First-principles data

[DFT-r2SCAN] Rh3Fe2Nb (P-3m1) (remark: the magnetic order is undecided): highest magnetic moment on any atom = 3.18 μ_B, μ_0M_s = 0.00 T, unsigned degree of spin polarisation at EF = 0.00 %, energy by which FM order is favored over the best competing order = -1 meV per magnetic atom
[DFT-r2SCAN] IrHfPtO6 (Pmn21): highest magnetic moment on any atom = 0.25 μ_B, μ_0M_s = 0.00 T, unsigned degree of spin polarisation at EF = 0.00 %, energy by which FM order is favored over the best competing order = -7 meV per magnetic atom